Calculated properties

Nb(N(CH3)2)5/purge/Si2H6/purge thermal ALD process for NbSi2 on NbSi2(10-12) (Si termination), doses: 10 Pa for 2 s then 100 Pa for 10 s, with 5 s purges by a mean-field microkinetic model on rev-vdW-DF2 (worse than guessing on published processes) (remark: this model missed its lab check; growth from the precursor alone may be false; the model has no sink for the precursor's carbon, so any that stays limits growth; saturation is unsure, as dense layers rebuild the surface; no growth of NbSi2, with solid C favoured; that may be false, as this functional puts deposition too far uphill; not yet steady) => net growth per cycle of niobium at a deposition temperature of 300 °C 0.00 atoms/nm², net growth per cycle of silicon at a deposition temperature of 300 °C 0.0051 atoms/nm², net growth per cycle of niobium at a deposition temperature of 400 °C 0.014 atoms/nm², net growth per cycle of silicon at a deposition temperature of 400 °C 0.028 atoms/nm²